Task: estimate the r²SCAN result for a Zn atom (bonded to 4 O; 3.95 Å from the defect) at an O vacancy holding two H (charge +2; as one H on metal and a hydroxyl; the missing O was bonded to 2 Ga and 1 Zn; nearest metals Zn at 1.7 Å, Ga at 1.8 Å, Ga at 3.0 Å, Ga at 3.1 Å and Ga at 3.6 Å) in amorphous GaZnO_x (Ga/Zn = 1/1) (remark: such values missed their lab check; a learned potential made the glass; includes a lasting rearrangement of the glass).
Answer: ⁶⁷Zn quadrupolar coupling constant C_Q 21.9 MHz and quadrupolar asymmetry parameter ηQ 0.61

Q: What does rev-vdW-DF2//r2SCAN+rVV10 give for the etch step *InBr + Br2(g) → *InBr-Br + Br (on 1 P), where Br is shared with In (Br2 splitting its Br-Br bond; once the site has reacted with 1 Br2) on bare InP(110) surface (1.47 nm² supercell) (remark: not checked against measurements; a higher saddle may lie on the way; a lower path may exist; the saddle covers only a later part of the step; the saddle covers only part of the step)?
A: The backward reaction barrier is 0.07 eV.

Task: estimate the harmonic transition-state theory on r2SCAN+rVV10//rev-vdW-DF2 result for Al(CH3)2(ads) → Al(CH3)(ads) + CH3(ads) on RhAl(110) (Al/Rh termination, Al precoverage 9.9 nm⁻²) (supercell area of 1.01 nm²) (remark: the same calculation in rev-vdW-DF2 missed its lab check on clean surfaces' barriers; the saddle is mainly another motion than the bond's breaking).
Answer: base-10 logarithm of the forward reaction rate constant in s⁻¹ at 200 °C 12.7, base-10 logarithm of the forward reaction rate constant in s⁻¹ at 300 °C 12.7, base-10 logarithm of the forward reaction rate constant in s⁻¹ at 400 °C 12.7 and log10 of the reverse rate coefficient in s⁻¹ per surface site at 300 °C, for unit coverages of the reacting species 2.1

Q: What does r²SCAN give for polar orthorhombic (Pca21) Hf0.5Zr0.5O2 with Ba on 3.12% of the cation sites and compensating vacancies on 1.56% of the O sites ((001) thin film, in-plane biaxial strain +1%, one Zr16Hf15BaO63 quasirandom supercell, homogeneous ferroelectric switching along the polar/spacer layer-exchange path) (remark: the same calculation in r2SCAN+rVV10 missed its lab check; real films switch at far lower fields)?
A: The intrinsic coercive field from max. dE/dP along the path, forward switching is 16.3 MV/cm and the backward intrinsic coercive field (maximum-slope estimate from the switching path) is 8.9 MV/cm.

Q: What does r2SCAN+rVV10 give for an unsupported (100)-oriented slab of 6 cation layers from the P42/mnm body-centred tetragonal polymorph of ZnO (2 H2O adsorbed per side per 36 Å², (2×1) surface unit cell, indices of the 5.5 × 5.5 × 3.3 Å bulk cell) (remark: the same calculation in HSE06 missed its lab check; sensitive to the arrangement of H; the k-mesh can miss a band edge)?
A: The ionisation energy I from bulk Ev (mean of top and bottom faces) is 5.65 eV.

Task: estimate the PBEsol on HSE06 geometries result for the Cl-C pair (Cl_C–C_Si) in 4H-silicon carbide (4H crystal, complex on hexagonal (h) silicon and cubic (k) carbon sites, Q = +2, electron spin 1/2, roughly Cs geometry).
Answer: summed spin population Σρ(C) 0.65 electrons, summed spin population Σρ(Cl) 0.02 electrons and summed spin population Σρ(Si) 0.33 electrons

Q: What does r²SCAN give for an O atom (bonded to 2 In and 1 Ga; 2.92 Å from the defect) at an O vacancy holding one H (charge +1; as H on metal; the missing O was bonded to 1 In and 2 Ga; nearest metals Ga at 2.0 Å, In at 2.1 Å, Ga at 2.2 Å, Ga at 3.1 Å and In at 3.6 Å) in amorphous phase of In-Ga-Zn-O with 1:4:1 cation stoichiometry (remark: such values missed their lab check; a learned potential made the glass)?
A: The ¹⁷O quadrupolar coupling constant C_Q is 4.63 MHz and the quadrupolar asymmetry parameter ηQ is 0.24.

Q: What does rev-vdW-DF2 give for a bilayer of α-In2Se3-type Al2Te3 (fourfold side down) midway between AbBcA BcCaB and AbBcA CaAbC stacking (stacking notation starts at the bottom, capitals mark anions) (remark: not checked against measurements; rough, as the gap is nearly or fully closed; sensitive to the choice of valence shells)?
A: The energy above the AbBcA BcCaB stacking is 25.54 meV per unit cell and the van der Waals gap (distance between facing atomic planes) is 3.572 angstrom.